{"compound": "activated complex of the gas-phase reaction in which Si₂Cl₆ silylates ScBr₃ to yield Sc(SiCl₃)Br₂ and SiBrCl₃", "system": "singlet-state reaction", "method": "ωB97X-D3(BJ)", "Sc–Si Mayer BO (additional inter-reactant bond)": 0.13, "sum of Hirshfeld charges on the atoms of the first reactant [e]": -0.15}